{"compound": "an In dangling bond (backed by two As and one O) with added H near the interface of HfO2 on In-terminated InAs(001)", "system": "0.2 Å into the InAs from interface 1, the upper cation-terminated (001) face of InAs against HfO2", "method": "r²SCAN", "remark": "one site in one model; shallow levels aren't counted; a lower structure may be missing", "stable charge from the valence band maximum to the conduction band minimum of InAs [e]": 0.00}